Relaxed structures from a DFT study of these cases:
- tricarbonyl(trimethylenemethane)ruthenium adsorbed on a full inhibitor layer of (dimethylamino)trimethylsilane (bound by SiMe3(NMe2) → SiC3H9* + C2H6N*; 1.1 per nm²) on Ru(0001), with a quarter layer of O in hcp hollows (2×2)
- the reaction Ru(tmm)(CO)3 → Ru(tmm)(CO)2* + CO* (Ru(tmm)(CO)3 = tricarbonyl(trimethylenemethane)ruthenium) at a full inhibitor layer of (dimethylamino)trimethylsilane (bound by SiMe3(NMe2) → SiC3H9* + C2H6N*; 1.1 per nm²) on Ru(0001), with a quarter layer of O in hcp hollows (2×2)
- the reaction Ru(tmm)(CO)3 → C7H5O3Ru* + H* (by C-H scission, on the surface's metal atoms; Ru(tmm)(CO)3 = tricarbonyl(trimethylenemethane)ruthenium) at a full inhibitor layer of (dimethylamino)trimethylsilane (bound by SiMe3(NMe2) → SiC3H9* + C2H6N*; 1.1 per nm²) on Ru(0001), with a quarter layer of O in hcp hollows (2×2)
- tricarbonyl(trimethylenemethane)ruthenium adsorbed on a full inhibitor layer of (dimethylamino)trimethylsilane (bound by SiMe3(NMe2) → SiC3H9* + C2H6N*; 1.1 per nm²), less one molecule per cell, on Ru(0001), with a quarter layer of O in hcp hollows (2×2)
- the reaction Ru(tmm)(CO)3 → Ru(tmm)(CO)2* + CO* (Ru(tmm)(CO)3 = tricarbonyl(trimethylenemethane)ruthenium) at a full inhibitor layer of (dimethylamino)trimethylsilane (bound by SiMe3(NMe2) → SiC3H9* + C2H6N*; 1.1 per nm²), less one molecule per cell, on Ru(0001), with a quarter layer of O in hcp hollows (2×2)

They can include metastable forms and reference structures, such as a clean host or a free molecule. Learned potentials proposed many of the starting structures, and made any amorphous part.

A slab (C17H36N2O10Ru113Si2), relaxed in r2SCAN+rVV10 with the first 56 atoms held:
180
Lattice="14.2712 0 0 -7.1356 12.3592 0 0 0 27.5" pbc="T T F"
Ru 4.077 0.589 6
Ru 11.213 0.589 6
Ru -0.51 1.471 6
Ru 6.626 1.471 6
Ru 2.039 2.354 6
Ru 9.174 2.354 6
Ru 4.587 3.237 6
Ru 11.723 3.237 6
Ru 0 4.12 6
Ru 7.136 4.12 6
Ru 2.548 5.003 6
Ru 9.684 5.003 6
Ru -2.039 5.885 6
Ru 5.097 5.885 6
Ru 0.51 6.768 6
Ru 7.645 6.768 6
Ru -4.078 7.651 6
Ru 3.058 7.651 6
Ru -1.529 8.534 6
Ru 5.607 8.534 6
Ru 1.019 9.417 6
Ru 8.155 9.417 6
Ru -3.568 10.299 6
Ru 3.568 10.299 6
Ru -1.019 11.182 6
Ru 6.116 11.182 6
Ru -5.606 12.065 6
Ru 1.529 12.065 6
Ru 5.606 0.294 8.126
Ru 12.742 0.294 8.126
Ru 1.019 1.177 8.126
Ru 8.155 1.177 8.126
Ru 3.568 2.06 8.126
Ru 10.703 2.06 8.126
Ru -1.019 2.943 8.126
Ru 6.116 2.943 8.126
Ru 1.529 3.826 8.126
Ru 8.665 3.826 8.126
Ru 4.078 4.708 8.126
Ru 11.213 4.708 8.126
Ru -0.51 5.591 8.126
Ru 6.626 5.591 8.126
Ru 2.039 6.474 8.126
Ru 9.174 6.474 8.126
Ru -2.549 7.357 8.126
Ru 4.587 7.357 8.126
Ru 0 8.239 8.126
Ru 7.136 8.239 8.126
Ru -4.587 9.122 8.126
Ru 2.548 9.122 8.126
Ru -2.039 10.005 8.126
Ru 5.097 10.005 8.126
Ru 0.51 10.888 8.126
Ru 7.645 10.888 8.126
Ru -4.077 11.771 8.126
Ru 3.058 11.771 8.126
Ru 4.074 0.596 10.211
Ru 11.219 0.591 10.234
Ru 2.054 2.352 10.249
Ru -0.001 4.104 10.249
Ru 2.564 4.977 10.234
Ru 5.09 5.9 10.24
Ru -4.081 7.639 10.218
Ru 1.013 9.418 10.208
Ru 8.185 9.422 10.236
Ru 3.572 10.265 10.242
Ru 6.635 1.434 10.252
Ru -0.525 1.488 10.266
Ru 9.188 2.352 10.253
Ru 4.561 3.239 10.25
Ru 11.734 3.212 10.279
Ru 7.169 4.161 10.258
Ru 9.668 4.985 10.27
Ru -2.017 5.89 10.27
Ru 7.633 6.747 10.256
Ru 0.483 6.763 10.25
Ru 3.079 7.681 10.284
Ru -1.532 8.494 10.259
Ru 5.573 8.533 10.257
Ru -3.605 10.305 10.266
Ru -1.003 11.208 10.266
Ru 6.11 11.195 10.266
Ru 1.529 12.044 10.252
Ru -5.585 12.061 10.259
Ru 6.108 2.938 12.24
Ru -2.02 9.994 12.247
Ru 12.748 0.295 12.298
Ru 8.108 1.115 12.312
Ru 1.003 1.159 12.282
Ru 3.548 2.123 12.342
Ru 1.619 3.802 12.293
Ru 4.019 4.625 12.327
Ru 11.229 4.719 12.299
Ru -0.512 5.622 12.342
Ru 2.009 6.439 12.257
Ru 9.173 6.463 12.298
Ru -0.092 8.159 12.336
Ru 7.187 8.255 12.277
Ru 7.655 10.909 12.265
Ru 5.664 0.299 12.358
Ru 10.812 2.045 12.374
Ru -1.044 2.904 12.432
Ru 8.626 3.929 12.428
Ru 6.706 5.545 12.434
Ru -2.447 7.323 12.356
Ru 2.549 9.118 12.441
Ru -4.586 9.219 12.424
Ru 5.121 10.005 12.365
Ru 0.476 10.944 12.355
Ru -4.109 11.717 12.435
Ru 3.12 11.715 12.434
Ru 4.572 7.392 12.541
O 9.164 2.312 13.462
O -4.021 7.607 13.533
O 0.844 9.393 13.527
H -0.068 12.331 13.506
O 4.092 0.674 13.562
O 5.068 5.735 13.568
O 0.298 4.129 13.869
C 5.895 8.689 13.936
C 2.884 7.656 13.965
N 7.569 4.648 14.128
N -4.318 10.459 14.098
O 11.996 2.013 14.163
H 6.435 2.782 14.19
H -2.206 9.999 14.286
C 2.973 11.845 14.312
H 10.585 4.63 14.411
O 2.083 6.792 14.37
O 7.017 8.388 14.393
H 7.911 10.923 14.493
H 9.585 0.36 14.705
H 1.654 1.458 14.72
Ru 4.114 9.006 14.735
C 6.697 3.686 14.8
H -1.946 4.896 14.793
H 8.763 6.291 14.752
C -3.115 10.22 14.89
H 3.49 3.281 14.981
C -5.424 10.686 15.025
H 5.774 4.163 15.138
H -0.076 1.46 15.157
C 11.377 4.523 15.189
C 8.086 5.544 15.166
Si 1.054 3.725 15.333
H 3.229 5.008 15.312
H 5.482 11.519 15.265
C 0.904 1.855 15.426
C 3.401 10.953 15.387
C 2.891 4 15.545
H -3.25 9.345 15.535
H -2.87 11.105 15.487
H 8.975 2.18 15.631
Si 11.469 2.693 15.595
H 7.252 6.07 15.645
H -5.612 9.792 15.628
H 1.518 9.904 15.615
H 7.213 3.242 15.658
H -5.198 11.539 15.675
C 4.764 10.902 15.795
H 8.619 4.96 15.925
H 11.067 5.197 15.991
C 2.525 10.011 15.998
C 4.559 7.971 16.241
C 9.817 2.156 16.313
H 1.179 1.464 16.411
H 0.626 5.84 16.404
H 3.084 3.823 16.612
C 0.291 4.823 16.635
H -0.794 4.824 16.685
H 9.887 1.161 16.759
H 4.996 10.657 16.825
H 2.685 9.745 17.036
H 12.54 1.141 17.149
C 12.533 2.233 17.069
H -0.716 2.581 17.113
H 9.617 2.853 17.137
O 4.849 7.262 17.098
H 0.68 4.566 17.624
H 12.013 2.611 17.954

A slab (C17H36N2O10Ru113Si2), relaxed in r2SCAN+rVV10 with the first 56 atoms held:
180
Lattice="14.2712 0 0 -7.1356 12.3592 0 0 0 27.5" pbc="T T F"
Ru 4.077 0.589 6
Ru 11.213 0.589 6
Ru -0.51 1.471 6
Ru 6.626 1.471 6
Ru 2.039 2.354 6
Ru 9.174 2.354 6
Ru 4.587 3.237 6
Ru 11.723 3.237 6
Ru 0 4.12 6
Ru 7.136 4.12 6
Ru 2.548 5.003 6
Ru 9.684 5.003 6
Ru -2.039 5.885 6
Ru 5.097 5.885 6
Ru 0.51 6.768 6
Ru 7.645 6.768 6
Ru -4.078 7.651 6
Ru 3.058 7.651 6
Ru -1.529 8.534 6
Ru 5.607 8.534 6
Ru 1.019 9.417 6
Ru 8.155 9.417 6
Ru -3.568 10.299 6
Ru 3.568 10.299 6
Ru -1.019 11.182 6
Ru 6.116 11.182 6
Ru -5.606 12.065 6
Ru 1.529 12.065 6
Ru 5.606 0.294 8.126
Ru 12.742 0.294 8.126
Ru 1.019 1.177 8.126
Ru 8.155 1.177 8.126
Ru 3.568 2.06 8.126
Ru 10.703 2.06 8.126
Ru -1.019 2.943 8.126
Ru 6.116 2.943 8.126
Ru 1.529 3.826 8.126
Ru 8.665 3.826 8.126
Ru 4.078 4.708 8.126
Ru 11.213 4.708 8.126
Ru -0.51 5.591 8.126
Ru 6.626 5.591 8.126
Ru 2.039 6.474 8.126
Ru 9.174 6.474 8.126
Ru -2.549 7.357 8.126
Ru 4.587 7.357 8.126
Ru 0 8.239 8.126
Ru 7.136 8.239 8.126
Ru -4.587 9.122 8.126
Ru 2.548 9.122 8.126
Ru -2.039 10.005 8.126
Ru 5.097 10.005 8.126
Ru 0.51 10.888 8.126
Ru 7.645 10.888 8.126
Ru -4.077 11.771 8.126
Ru 3.058 11.771 8.126
Ru 4.081 0.595 10.215
Ru 11.207 0.605 10.234
Ru 6.642 1.439 10.248
Ru 9.185 2.354 10.245
Ru -0.003 4.106 10.246
Ru 2.564 4.978 10.231
Ru 5.087 5.9 10.241
Ru 0.482 6.766 10.247
Ru -4.081 7.64 10.218
Ru 5.574 8.528 10.245
Ru 1.022 9.414 10.223
Ru 8.18 9.42 10.242
Ru -1.003 11.203 10.249
Ru 1.498 12.063 10.237
Ru -0.513 1.498 10.268
Ru 2.055 2.347 10.254
Ru 4.563 3.239 10.25
Ru 11.741 3.208 10.279
Ru 7.167 4.161 10.256
Ru 9.67 4.99 10.266
Ru -2.014 5.891 10.267
Ru 7.632 6.75 10.257
Ru 3.092 7.687 10.286
Ru -1.532 8.496 10.258
Ru -3.604 10.304 10.265
Ru 3.575 10.264 10.261
Ru 6.123 11.17 10.251
Ru -5.583 12.065 10.258
Ru 6.114 2.924 12.239
Ru -2.005 10.009 12.243
Ru 5.687 0.288 12.34
Ru 12.756 0.274 12.271
Ru 8.099 1.111 12.348
Ru 1.01 1.163 12.286
Ru 3.548 2.125 12.344
Ru 1.613 3.798 12.29
Ru 4.014 4.617 12.325
Ru 11.229 4.727 12.285
Ru -0.519 5.626 12.346
Ru 2.007 6.435 12.256
Ru 9.171 6.464 12.298
Ru -0.094 8.16 12.336
Ru 7.179 8.263 12.285
Ru 7.68 10.902 12.264
Ru 3.152 11.766 12.335
Ru 10.815 2.071 12.391
Ru 8.63 3.939 12.423
Ru 6.697 5.539 12.432
Ru -2.448 7.323 12.357
Ru -4.582 9.214 12.424
Ru 0.459 10.958 12.361
Ru -4.103 11.714 12.433
Ru -1.056 2.911 12.489
Ru 2.539 9.12 12.489
Ru 5.094 10.043 12.472
Ru 4.584 7.383 12.56
H 1.719 12.03 13.368
O 4.132 0.665 13.545
O 9.147 2.342 13.459
O -4.022 7.605 13.533
O 0.81 9.402 13.538
O 5.061 5.711 13.571
O 0.292 4.123 13.864
C 2.866 7.622 13.921
C 4.403 11.518 13.909
C 5.887 8.548 13.974
N 7.552 4.639 14.125
N -4.3 10.453 14.096
H 5.3 12.236 14.099
O 11.935 2.254 14.183
H 6.461 2.744 14.174
H -2.211 9.919 14.294
O 2.096 6.747 14.37
O 7.031 8.316 14.409
H 7.938 10.946 14.466
H 10.494 4.806 14.588
H 1.535 1.421 14.748
C 6.696 3.656 14.785
H 8.706 6.3 14.777
Ru 4.135 8.948 14.781
C -3.101 10.211 14.893
H 3.447 3.168 14.996
H -2.078 5.033 15.038
C -5.41 10.685 15.014
H 5.76 4.11 15.121
H 1.952 10.835 15.081
H -0.185 1.495 15.21
C 8.027 5.546 15.173
Si 1.03 3.715 15.34
H 3.248 4.916 15.26
C 4.11 11.021 15.273
C 11.235 4.639 15.392
H -2.822 11.113 15.449
C 0.812 1.855 15.461
H 8.947 2.021 15.544
C 2.877 3.93 15.533
H 7.219 3.218 15.642
H 7.171 6.062 15.621
H -3.263 9.372 15.579
H -5.621 9.787 15.604
Si 11.368 2.791 15.654
C 2.822 10.58 15.667
H 6.204 10.679 15.742
H -5.186 11.529 15.676
H 8.541 4.971 15.951
C 5.184 10.486 16.047
C 9.779 1.989 16.236
H 10.914 5.251 16.238
C 4.065 7.848 16.299
H 1.087 1.471 16.448
H 0.678 5.859 16.378
H 9.98 0.939 16.469
H 3.07 3.793 16.606
C 0.313 4.858 16.627
H -0.771 4.895 16.689
H 2.658 10.351 16.713
H 12.542 1.209 17.122
C 12.454 2.3 17.104
H 5.028 10.3 17.102
H 9.489 2.472 17.175
H -0.824 2.722 17.182
O 4.054 7.128 17.195
H 0.705 4.603 17.615
H 11.9 2.586 18.005

A slab (C10H30N2O7Ru112Si2), relaxed in r2SCAN+rVV10 with the first 56 atoms held:
163
Lattice="14.2712 0 0 -7.1356 12.3592 0 0 0 25" pbc="T T F"
Ru 4.077 0.589 6
Ru 11.213 0.589 6
Ru -0.51 1.471 6
Ru 6.626 1.471 6
Ru 2.039 2.354 6
Ru 9.174 2.354 6
Ru 4.587 3.237 6
Ru 11.723 3.237 6
Ru 0 4.12 6
Ru 7.136 4.12 6
Ru 2.548 5.003 6
Ru 9.684 5.003 6
Ru -2.039 5.885 6
Ru 5.097 5.885 6
Ru 0.51 6.768 6
Ru 7.645 6.768 6
Ru -4.078 7.651 6
Ru 3.058 7.651 6
Ru -1.529 8.534 6
Ru 5.607 8.534 6
Ru 1.019 9.417 6
Ru 8.155 9.417 6
Ru -3.568 10.299 6
Ru 3.568 10.299 6
Ru -1.019 11.182 6
Ru 6.116 11.182 6
Ru -5.606 12.065 6
Ru 1.529 12.065 6
Ru 5.606 0.294 8.126
Ru 12.742 0.294 8.126
Ru 1.019 1.177 8.126
Ru 8.155 1.177 8.126
Ru 3.568 2.06 8.126
Ru 10.703 2.06 8.126
Ru -1.019 2.943 8.126
Ru 6.116 2.943 8.126
Ru 1.529 3.826 8.126
Ru 8.665 3.826 8.126
Ru 4.078 4.708 8.126
Ru 11.213 4.708 8.126
Ru -0.51 5.591 8.126
Ru 6.626 5.591 8.126
Ru 2.039 6.474 8.126
Ru 9.174 6.474 8.126
Ru -2.549 7.357 8.126
Ru 4.587 7.357 8.126
Ru 0 8.239 8.126
Ru 7.136 8.239 8.126
Ru -4.587 9.122 8.126
Ru 2.548 9.122 8.126
Ru -2.039 10.005 8.126
Ru 5.097 10.005 8.126
Ru 0.51 10.888 8.126
Ru 7.645 10.888 8.126
Ru -4.077 11.771 8.126
Ru 3.058 11.771 8.126
Ru 4.076 0.594 10.219
Ru -0.524 1.47 10.242
Ru 9.18 2.362 10.244
Ru 5.099 5.89 10.221
Ru -4.084 7.648 10.229
Ru 1.021 9.413 10.209
Ru -5.591 12.063 10.249
Ru 11.223 0.605 10.257
Ru 6.641 1.436 10.263
Ru 2.056 2.361 10.259
Ru 4.557 3.245 10.269
Ru 11.719 3.22 10.259
Ru 0.001 4.117 10.251
Ru 7.17 4.161 10.269
Ru 2.56 4.972 10.254
Ru 9.662 4.99 10.27
Ru -2.021 5.909 10.258
Ru 0.481 6.776 10.264
Ru 7.63 6.755 10.262
Ru 3.072 7.668 10.28
Ru -1.523 8.503 10.27
Ru 5.583 8.533 10.255
Ru 8.177 9.419 10.252
Ru -3.615 10.308 10.27
Ru 3.571 10.273 10.254
Ru -1 11.205 10.273
Ru 6.115 11.184 10.265
Ru 1.511 12.06 10.276
Ru 12.738 0.339 12.325
Ru 8.101 1.098 12.344
Ru 1.001 1.165 12.269
Ru -1.014 2.943 12.315
Ru 6.109 2.938 12.252
Ru 1.62 3.802 12.34
Ru 11.228 4.72 12.271
Ru 2.031 6.458 12.265
Ru 9.168 6.474 12.315
Ru 7.108 8.285 12.277
Ru -2.025 10.002 12.258
Ru 5.093 9.957 12.299
Ru 7.623 10.891 12.285
Ru 3.087 11.733 12.289
Ru 5.702 0.281 12.357
Ru 10.802 2.048 12.384
Ru 3.537 2.142 12.368
Ru 4.013 4.648 12.354
Ru -0.535 5.662 12.356
Ru -2.431 7.325 12.366
Ru 4.562 7.443 12.37
Ru -0.041 8.181 12.363
Ru 2.643 9.091 12.362
Ru -4.612 9.216 12.444
Ru 0.478 10.969 12.363
Ru -4.129 11.718 12.438
Ru 8.648 3.92 12.467
Ru 6.72 5.579 12.456
O 4.131 0.662 13.538
O 9.163 2.274 13.518
O 5.018 5.89 13.53
O -4.01 7.611 13.538
O 1.027 9.414 13.509
O 0.101 4.194 13.778
O 12.032 1.427 14.042
N 7.585 4.656 14.141
N -4.335 10.464 14.111
H 6.403 2.818 14.205
H -2.222 10.009 14.29
H 2.474 11.923 14.351
H 7.881 10.854 14.512
H 8.854 6.249 14.742
C 6.736 3.687 14.828
C -3.128 10.238 14.897
H 3.834 10.846 14.866
H 2.56 5.761 14.975
C -5.439 10.689 15.042
H 1.117 6.788 15.111
C 3.234 11.717 15.144
H 5.845 4.169 15.242
C 8.191 5.501 15.175
Si 0.523 4.4 15.392
Si 11.42 0.866 15.479
H 0.87 1.966 15.538
H 2.415 2.812 15.468
C 1.618 5.903 15.518
H -2.877 11.13 15.48
H 7.302 3.193 15.628
H -3.255 9.371 15.555
H 10.476 3.141 15.739
H 7.403 6.018 15.737
H -5.575 9.816 15.692
H -5.245 11.577 15.657
C 1.412 2.845 15.902
H 8.77 4.88 15.87
H -1.647 5.46 15.862
H 2.61 11.424 15.995
H 6.397 12.071 16.019
H 9.33 1.923 16.273
C 10.386 2.203 16.29
H -1.678 3.75 16.306
C -1.067 4.653 16.321
C 12.853 0.371 16.566
H 1.874 6.123 16.56
H 13.422 1.235 16.913
H 1.504 2.763 16.989
H 10.681 2.38 17.327
H -0.882 4.919 17.365
H 5.361 12.189 17.447

A slab (C12H21NO10Ru113Si), relaxed in r2SCAN+rVV10 with the first 56 atoms held:
158
Lattice="14.2712 0 0 -7.1356 12.3592 0 0 0 25" pbc="T T F"
Ru 4.077 0.589 6
Ru 11.213 0.589 6
Ru -0.51 1.471 6
Ru 6.626 1.471 6
Ru 2.039 2.354 6
Ru 9.174 2.354 6
Ru 4.587 3.237 6
Ru 11.723 3.237 6
Ru 0 4.12 6
Ru 7.136 4.12 6
Ru 2.548 5.003 6
Ru 9.684 5.003 6
Ru -2.039 5.885 6
Ru 5.097 5.885 6
Ru 0.51 6.768 6
Ru 7.645 6.768 6
Ru -4.078 7.651 6
Ru 3.058 7.651 6
Ru -1.529 8.534 6
Ru 5.607 8.534 6
Ru 1.019 9.417 6
Ru 8.155 9.417 6
Ru -3.568 10.299 6
Ru 3.568 10.299 6
Ru -1.019 11.182 6
Ru 6.116 11.182 6
Ru -5.606 12.065 6
Ru 1.529 12.065 6
Ru 5.606 0.294 8.126
Ru 12.742 0.294 8.126
Ru 1.019 1.177 8.126
Ru 8.155 1.177 8.126
Ru 3.568 2.06 8.126
Ru 10.703 2.06 8.126
Ru -1.019 2.943 8.126
Ru 6.116 2.943 8.126
Ru 1.529 3.826 8.126
Ru 8.665 3.826 8.126
Ru 4.078 4.708 8.126
Ru 11.213 4.708 8.126
Ru -0.51 5.591 8.126
Ru 6.626 5.591 8.126
Ru 2.039 6.474 8.126
Ru 9.174 6.474 8.126
Ru -2.549 7.357 8.126
Ru 4.587 7.357 8.126
Ru 0 8.239 8.126
Ru 7.136 8.239 8.126
Ru -4.587 9.122 8.126
Ru 2.548 9.122 8.126
Ru -2.039 10.005 8.126
Ru 5.097 10.005 8.126
Ru 0.51 10.888 8.126
Ru 7.645 10.888 8.126
Ru -4.077 11.771 8.126
Ru 3.058 11.771 8.126
Ru 4.082 0.586 10.205
Ru 11.225 0.609 10.241
Ru 9.18 2.36 10.227
Ru -0.008 4.109 10.213
Ru 5.087 5.893 10.214
Ru -4.085 7.646 10.219
Ru 1.016 9.405 10.238
Ru 8.162 9.431 10.246
Ru 3.569 10.273 10.236
Ru 6.115 11.181 10.235
Ru 6.641 1.44 10.271
Ru -0.525 1.476 10.252
Ru 2.055 2.357 10.27
Ru 4.561 3.238 10.271
Ru 11.727 3.235 10.279
Ru 7.164 4.156 10.267
Ru 2.555 4.968 10.262
Ru 9.678 4.99 10.272
Ru -2.015 5.909 10.29
Ru 0.47 6.775 10.284
Ru 7.627 6.752 10.262
Ru 3.078 7.671 10.266
Ru -1.518 8.494 10.281
Ru 5.595 8.523 10.255
Ru -3.592 10.306 10.266
Ru -0.998 11.199 10.269
Ru -5.603 12.056 10.258
Ru 1.513 12.067 10.27
Ru 12.722 0.299 12.329
Ru 0.98 1.139 12.274
Ru 10.758 2.063 12.342
Ru -1.09 2.839 12.339
Ru 6.115 2.933 12.259
Ru 1.631 3.759 12.344
Ru 4.016 4.635 12.344
Ru 2.085 6.455 12.281
Ru 9.133 6.466 12.298
Ru 7.118 8.292 12.269
Ru 2.631 9.115 12.345
Ru -4.661 9.239 12.338
Ru -2.054 10.043 12.282
Ru 5.082 10.004 12.323
Ru 7.691 10.885 12.297
Ru -4.145 11.725 12.35
Ru 3.122 11.756 12.271
Ru 5.7 0.28 12.353
Ru 8.109 1.102 12.357
Ru 3.541 2.131 12.362
Ru 11.228 4.711 12.385
Ru -0.529 5.61 12.439
Ru 6.681 5.578 12.44
Ru 4.558 7.458 12.357
Ru 0.514 10.994 12.362
Ru 8.614 3.932 12.457
Ru -2.522 7.344 12.457
Ru -0.005 8.219 12.568
O 4.084 0.583 13.498
O 9.18 2.292 13.526
O 0.046 3.961 13.49
O 4.998 5.914 13.521
O -4.222 7.72 13.515
O 1.145 9.567 13.574
O 4.597 11.466 13.845
C 0.735 6.653 14.007
C -1.663 8.701 13.997
N 7.502 4.657 14.132
H 6.404 2.755 14.177
O 1.876 6.406 14.408
O -2.058 9.801 14.401
C 11.254 4.447 14.569
H 11.668 3.445 14.7
C 6.68 3.651 14.799
H 10.191 4.394 14.801
H 8.612 6.348 14.753
Ru -1.057 6.98 14.761
H 5.76 4.088 15.195
C 7.961 5.584 15.172
C -2.348 5.355 15.533
Si 4.644 11.396 15.525
H 7.252 3.176 15.605
H -0.461 4.287 15.626
H 7.092 6.08 15.623
H -3.809 6.971 15.551
H 3.506 9.206 15.629
H 6.536 9.812 15.594
H 7.115 11.48 15.566
H 10.527 1.163 15.681
H 2.339 10.521 15.727
H 12.269 1.434 15.833
H 8.502 5.044 15.959
C -1.036 5.111 16.028
C -2.898 6.589 15.988
C 6.351 10.817 15.984
C 11.449 0.769 16.119
C 3.329 10.198 16.055
C -0.349 7.864 16.272
H -0.791 5.419 17.037
H -2.688 6.91 17.001
O 0.116 8.438 17.145
H 3.307 10.095 17.144
H 6.487 10.79 17.069
H 11.35 0.807 17.207

A slab (C12H21NO10Ru113Si), relaxed in r2SCAN+rVV10 with the first 56 atoms held:
158
Lattice="14.2712 0 0 -7.1356 12.3592 0 0 0 25" pbc="T T F"
Ru 4.077 0.589 6
Ru 11.213 0.589 6
Ru -0.51 1.471 6
Ru 6.626 1.471 6
Ru 2.039 2.354 6
Ru 9.174 2.354 6
Ru 4.587 3.237 6
Ru 11.723 3.237 6
Ru 0 4.12 6
Ru 7.136 4.12 6
Ru 2.548 5.003 6
Ru 9.684 5.003 6
Ru -2.039 5.885 6
Ru 5.097 5.885 6
Ru 0.51 6.768 6
Ru 7.645 6.768 6
Ru -4.078 7.651 6
Ru 3.058 7.651 6
Ru -1.529 8.534 6
Ru 5.607 8.534 6
Ru 1.019 9.417 6
Ru 8.155 9.417 6
Ru -3.568 10.299 6
Ru 3.568 10.299 6
Ru -1.019 11.182 6
Ru 6.116 11.182 6
Ru -5.606 12.065 6
Ru 1.529 12.065 6
Ru 5.606 0.294 8.126
Ru 12.742 0.294 8.126
Ru 1.019 1.177 8.126
Ru 8.155 1.177 8.126
Ru 3.568 2.06 8.126
Ru 10.703 2.06 8.126
Ru -1.019 2.943 8.126
Ru 6.116 2.943 8.126
Ru 1.529 3.826 8.126
Ru 8.665 3.826 8.126
Ru 4.078 4.708 8.126
Ru 11.213 4.708 8.126
Ru -0.51 5.591 8.126
Ru 6.626 5.591 8.126
Ru 2.039 6.474 8.126
Ru 9.174 6.474 8.126
Ru -2.549 7.357 8.126
Ru 4.587 7.357 8.126
Ru 0 8.239 8.126
Ru 7.136 8.239 8.126
Ru -4.587 9.122 8.126
Ru 2.548 9.122 8.126
Ru -2.039 10.005 8.126
Ru 5.097 10.005 8.126
Ru 0.51 10.888 8.126
Ru 7.645 10.888 8.126
Ru -4.077 11.771 8.126
Ru 3.058 11.771 8.126
Ru 4.09 0.589 10.199
Ru 11.223 0.618 10.247
Ru 9.185 2.361 10.223
Ru -0.007 4.109 10.221
Ru 5.09 5.894 10.219
Ru -4.071 7.654 10.227
Ru 1.012 9.414 10.211
Ru 3.557 10.271 10.238
Ru 6.114 11.187 10.236
Ru -5.592 12.068 10.236
Ru 6.648 1.447 10.265
Ru -0.496 1.469 10.312
Ru 2.023 2.336 10.314
Ru 11.74 3.215 10.281
Ru 4.557 3.251 10.267
Ru 7.165 4.158 10.27
Ru 2.551 4.969 10.276
Ru 9.659 4.989 10.271
Ru -2.018 5.907 10.273
Ru 0.482 6.772 10.274
Ru 7.63 6.751 10.274
Ru 3.075 7.659 10.272
Ru -1.528 8.503 10.253
Ru 5.582 8.526 10.26
Ru 8.181 9.415 10.26
Ru -3.597 10.305 10.258
Ru -0.991 11.205 10.258
Ru 1.514 12.066 10.27
Ru 5.728 0.29 12.338
Ru 12.69 0.308 12.33
Ru 3.549 2.161 12.343
Ru 6.116 2.935 12.255
Ru 11.214 4.708 12.275
Ru 2.03 6.469 12.269
Ru 9.156 6.459 12.307
Ru 7.088 8.253 12.295
Ru 2.612 9.074 12.343
Ru 5.022 10.008 12.298
Ru 7.623 10.849 12.315
Ru -4.076 11.736 12.342
Ru 3.121 11.763 12.259
Ru 8.123 1.109 12.351
Ru 10.773 2.074 12.36
Ru -1.092 2.877 12.373
Ru 1.607 3.813 12.366
Ru 4.003 4.651 12.356
Ru -0.551 5.681 12.365
Ru -2.461 7.336 12.365
Ru 4.531 7.433 12.358
Ru -0.053 8.16 12.355
Ru -4.588 9.237 12.405
Ru -2.018 10.015 12.388
Ru 0.509 10.969 12.36
Ru 1.012 1.12 12.492
Ru 8.636 3.922 12.474
Ru 6.701 5.568 12.453
O 4.165 0.67 13.475
O 9.193 2.284 13.548
O -0.021 4.137 13.493
O 5.01 5.909 13.531
O -4.058 7.639 13.507
O 1.037 9.392 13.492
O 4.436 11.481 13.913
N 7.569 4.655 14.134
C 7.573 9.788 14.077
H 6.347 2.837 14.21
C -1.755 10.136 14.246
O 7.038 8.768 14.476
Ru -5.363 11.15 14.571
C 1.189 1.659 14.702
H 1.947 2.443 14.716
H 8.821 6.275 14.72
C 6.734 3.684 14.836
H 0.199 2.084 14.855
H 1.521 12.223 15.098
C 8.189 5.505 15.16
H 5.869 4.174 15.292
O -1.537 10.233 15.373
H 1.689 10.496 15.446
Si 3.91 11.652 15.507
H 3.66 0.714 15.576
H 12.403 1.418 15.601
H 7.323 3.161 15.599
C -4.579 9.847 15.621
C 1.486 0.618 15.687
H 10.676 1.704 15.716
H 7.408 6.002 15.747
C 2.067 11.487 15.696
H 8.804 4.89 15.827
H 6.607 12.213 15.779
C 2.808 0.196 15.995
C 11.48 1.035 16.037
H 4.274 9.322 16.134
C -6.648 12.051 16.099
O -4.165 9.007 16.288
H 5.776 10.201 16.378
C 4.695 10.272 16.481
H 1.826 11.68 16.748
H -4.162 12.03 16.928
H -6.518 11.512 17.03
H 11.564 1.109 17.125
H 4.454 10.37 17.543
